Calculations on WPd3 (space group I4/mmm) with HSE06 hybrid DFT yield a density of states within about 0.2 eV of the Fermi energy of 0.490 states/eV per atom and a Fermi velocity averaged over the Fermi surface of 5.320 10⁵ m/s. With HSE06 hybrid DFT, we obtain for V-phase Sc2AlSi2 a calculated bandgap energy of 0.00 eV. With GGA-PBEsol, we obtain for LaPt2Al3 (space group P6/mmm) a bulk elastic modulus of 130 GPa. Calculations on NbWTiC3 (space group Amm2) with r2SCAN meta-GGA yield a crystal density of 9.128 g/cm³, an average nearest-neighbor distance of 2.206 Å, a length of lattice vector a of 2.814 Å, a b-axis length of 2.985 Å, a lattice parameter c of 15.62 Å and an average of the 6 shortest interatomic distances from the Ti site of 2.240 Å. With AK13, we obtain for CaTlO6I (space group P312) (on the lattice of BaTlO6I) a calculated lowest direct band-gap energy E_dir of 2.471 eV. Calculations on RbTaF6 (space group Fm-3m) with TM yield a heat of formation of -3.23 eV/atom. Calculations on Cd3Be4S6Se (space group R3m) with r2SCAN meta-GGA yield a heat of formation of -0.89 eV/atom. Calculations on ordered ScIn0.5Ga0.5O3 (space group P-3m1) with GGA-PBEsol yield a volume of 12.1 Å³ per atom. With r2SCAN meta-GGA, we obtain for Sc3GaN4 (space group Cmmm) (-1% biaxial strain in the (010) plane) a length of lattice vector a of 6.171 Å, a b-axis length of 9.081 Å, a lattice parameter c of 3.111 Å, a crystal density of 4.965 g/cm³, an average nearest-neighbor distance of 2.176 Å and a minimum distance from Ga to its nearest neighbors of 2.141 Å. Calculations on Ga3AlBP5 (space group R3m) (ε_[11-20] = -0.75%, uniaxial) with AM05 yield a calculated bandgap energy of 0.76 eV. Calculations on In2Se5 (space group I4/m) with GGA-PBEsol yield a calculated lowest direct band-gap energy E_dir of 1.409 eV. Calculations on Sr2MgO2ClBr (space group I4mm) with MS1 yield a directionally averaged hole effective mass (harmonic mean) of 1.613 m₀. Calculations on GaAlN2 (space group R-3m) (at 1.5 GPa) with mBEEF yield a volume of 8.7 Å³ per atom. Calculations on SrIn5 (space group P6/mmm) with r2SCAN meta-GGA yield a lowest optical phonon frequency at Γ (imaginary shown as negative) of 39.20 cm^-1. Calculations on Ba2IrZnN (space group P4/mmm) with r2SCAN meta-GGA yield a length of lattice vector a of 5.806 Å, a lattice parameter c of 3.769 Å, a crystal density of 7.140 g/cm³, an average nearest-neighbor distance of 2.607 Å, a minimum distance from Ba to its nearest neighbors of 2.903 Å and a longest center-to-vertex distance in the Ba coordination polyhedron of 2.903 Å. Calculations on CsSiH2 (space group C2) with mBEEF yield a m_e* of 0.55 m₀. With r²SCAN+rVV10, we obtain for Pb2Fe2OS2F2 (space group I4/mmm) (external pressure of 2 GPa) a max. atomic spin moment m_s of 3.525 Bohr magnetons. With GFN1-xTB (tight binding), we obtain for ordered In0.25Al0.75P0.75As0.25 (space group Pm) a lowest optical phonon frequency at Γ (imaginary shown as negative) of 41.08 cm^-1. Calculations on Hf2ZrRh (space group P4/mmm) with GGA-PBEsol (remark: doubtful) yield a Fermi velocity averaged over the Fermi surface of 3.151 10⁵ m/s. With SG4, we obtain for CdY4Zn2Al (space group R-3m) a heat of formation of -0.37 eV/atom. Calculations on BaTeSe2 (space group P4mm) (biaxially strained by -1% in the (001) plane) with GGA-PBEsol (remark: without LO-TO splitting) yield a highest Γ-point phonon frequency of 145 cm^-1. Calculations on LaSeO3Cl (space group P21/m) with HISS yield a calculated lowest direct band-gap energy E_dir of 7.185 eV, a polycrystalline shear modulus in the Voigt-Reuss-Hill approximation of 13.97 GPa, an E_Hill of 37.80 GPa, a Voigt-Reuss-Hill Poisson ratio ν_VRH of 0.352, a longitudinal sound velocity v_l (polycrystalline) of 4.145 km/s and a transverse elastic wave velocity in the polycrystal of 1.978 km/s. Calculations on Ti3WIn2 (space group P4/mmm) with r²SCAN+SOC yield a calculated bandgap energy of 0.00 eV. With GGA-PBEsol, we obtain for Ga5P3Sb2 (space group R3m) (+1% biaxial strain in the (11-20) plane) an E_strained − E_unstrained of 1.933 meV atom⁻¹ and a mean in-plane stress σ_∥ (positive = tensile) of 1.369 GPa.